Calculated properties

HfTeH2 (R3m)
functional: PET-OMAD-S (machine-learned potential)
isotropic shear modulus μ (Hill approximation): 76.62 GPa
isotropic Young's modulus in the Voigt–Reuss–Hill (VRH) scheme: 179.5 GPa
elastic modulus C11: 208.7 GPa
elastic modulus C12: 23.59 GPa
elastic modulus C13: 32.70 GPa
elastic modulus C33: 224.7 GPa

Sc2InAl2N5 (C2/m)
functional: LDA
electron effective mass: 0.54 m_e

Hf2TiCoV4Ge4 (Amm2, no. 38), pressurized to 15 GPa
functional: PBEsol
DOS near E_F (about ±0.4 eV): 0.702 states/eV per atom

rutile (titanium(IV) oxide), [110], [001] shear strain component = +3.6%
functional: HSE06
computed minimum direct energy gap: 3.381 eV
experiment: unstrained TiO2 (rutile, P42/mnm): smallest direct gap 3.2 eV